Computed values

Q: What does transition-state theory on ωB97M-V//r2SCAN+rVV10 give for the reaction PHC(CH3)3* → PH* + H* + CH2C(CH3)2(g) (β-hydride elimination; the group's β H atom goes to a surface As atom that is three or more bonds from its site) at two bonded surface atoms (Ga-PHC(CH3)3 and As-H) on otherwise uncovered (110) surface of GaAs (1.35 nm² slab cell) (remark: not checked against measurements; a higher saddle may lie on the way)?
A: The log10 of the rate coefficient for crossing the barrier, in s⁻¹, at 400 °C is -7.0, the log10 of the rate coefficient for crossing the barrier, in s⁻¹, at 550 °C is -3.3 and the log10 of the rate coefficient for crossing the barrier, in s⁻¹, at 700 °C is -0.6.

Q: What does transition-state theory on RPBE//r2SCAN+rVV10 give for the reaction CH3* + H* → CH4(g) (recombinative desorption) at an adatom and the nearest rest atom (N-CH3 and In-H) on 2×2-reconstructed InN(0001) with N adatoms and H termination outside the reaction site (1.30 nm² slab cell) (remark: r2SCAN+rVV10 missed its lab check on barriers; a lower path may exist)?
A: The log10 of the rate coefficient for crossing the barrier, in s⁻¹, at 400 °C is -14.6, the log10 of the rate coefficient for crossing the barrier, in s⁻¹, at 550 °C is -9.4 and the log10 of the rate coefficient for crossing the barrier, in s⁻¹, at 700 °C is -5.8.

Q: What does transition-state theory on HSE06-D3(BJ)//r2SCAN+rVV10 give for the reaction SiCl3* → SiCl2* + Cl* (further dissociation; following Si2Cl6 → SiCl3* + SiCl3*; the grafted Si is bonded to one O of the surface; SiCl3 = trichlorosilyl) on TiO₂ (anatase, clean (101) surface) (1.16 nm² slab cell) (remark: not checked against measurements; its electronic state is in doubt; other bonds change too)?
A: The log10 of the rate constant in s⁻¹ from the start of the path at 100 °C is -9.6, the log10 of the rate constant in s⁻¹ from the start of the path at 200 °C is -5.0, the log10 of the rate constant in s⁻¹ from the start of the path at 300 °C is -2.0 and the log10 of the rate constant in s⁻¹ from the start of the path at 400 °C is 0.1.

Q: What does transition-state theory on rev-vdW-DF2//r2SCAN+rVV10 give for the reaction Ge2H6(g) → Ge2H5* + H* (dissociative adsorption) at the two atoms of the upper terrace's last dimer (bare Si and bare Si) on clean Si(001)-2×1 with rebonded SB steps (4.73 nm² cell) (remark: r2SCAN+rVV10 missed its lab check on barriers; the steps were kept buckled, though a level form with spins is lower in some methods)?
A: The log10 of the rate constant in s⁻¹ from the adsorbed state at 800 °C is 9.9 and the log10 of the rate constant in s⁻¹ from the adsorbed state at 1000 °C is 10.2.

Task: estimate the transition-state theory on HSE06-D3(BJ)//r2SCAN+rVV10 result for the reaction O-H* + CrCp2 → O-Cr(C5H5)* + CpH (first ligand exchange) on α-cristobalite SiO2(101) with 4.9 single silanols per nm² (1.63 nm² cell) (remark: r2SCAN+rVV10 missed its lab check on barriers; a spin crossing wasn't calculated).
Answer: log10 of the rate constant in s⁻¹ from the adsorbed state at 100 °C -3.6, log10 of the rate constant in s⁻¹ from the adsorbed state at 200 °C -0.2, log10 of the rate constant in s⁻¹ from the adsorbed state at 300 °C 2.0 and log10 of the rate constant in s⁻¹ from the adsorbed state at 400 °C 3.5

Q: What does transition-state theory on r2SCAN+rVV10 give for the ligand transfer F* + B(CH3)3 → CH3* + BF(CH3)2, which hands CH3 to a top Zn atom (originally bonded to 5 F) on (110)-oriented ZnF₂ surface (lateral cell area of 1.65 nm²) (remark: this method missed its lab check on barriers; the products lie above the transition state)?
A: The log10 of the rate constant (s⁻¹) from the adsorbed state at 150 °C is 0.2, the log10 of the rate constant (s⁻¹) from the adsorbed state at 250 °C is 2.5 and the log10 of the rate constant (s⁻¹) from the adsorbed state at 350 °C is 4.1.

Task: estimate the transition-state theory on HSE06-D3(BJ)//r2SCAN+rVV10 with a CCSD(T) cluster correction result for the etch step (*GeH)(*Si)2Si(OH) + HF(g) + HF(g) → (*GeH)(*Si)2SiF + HF(g) + H2O(g) (HF replacing OH, with a second HF as the proton's relay) on Si₀.₅Ge₀.₅(100) with coadsorbed OH (on every dimer Si) and H (on every dimer Ge) in an alternating-side pattern along the row (Si site, nearest neighbors before the step: O 1.66 Å, Si 2.35 Å, Si 2.36 Å, Ge 2.47 Å, bond broken: 1.66 Å, cell area: 1.22 nm²) (remark: r2SCAN+rVV10 missed its lab check on barriers; one random arrangement of the alloy).
Answer: log10 of the rate constant in s⁻¹ for reaction from the adsorbed state at 25 °C -7.6, log10 of the rate constant in s⁻¹ for reaction from the adsorbed state at 250 °C 0.6 and log10 of the rate constant in s⁻¹ for reaction from the adsorbed state at 600 °C 5.0

Task: estimate the transition-state theory on HSE06-D3(BJ)//r2SCAN+rVV10 with a ωB97M-V cluster correction result for the etch step (*Ge)2(*GeH)Ge(OH) + H2O(g) + H2O(g) → (*Ge)(*GeH)Ge(OH)2 + *GeH + H2O(g) (H2O breaking the Ge-Ge back bond, with a second H2O as the proton's relay) on germanium (100) surface in the 2×1 reconstruction with one hydrogen atom at each end of every dimer (periodic slab with a lateral area of 1.28 nm²) (remark: r2SCAN+rVV10 missed its lab check on barriers).
Answer: log10 of the rate constant in s⁻¹ for reaction from the adsorbed state at 25 °C -22.6, log10 of the rate constant in s⁻¹ for reaction from the adsorbed state at 250 °C -8.0 and log10 of the rate constant in s⁻¹ for reaction from the adsorbed state at 600 °C -0.2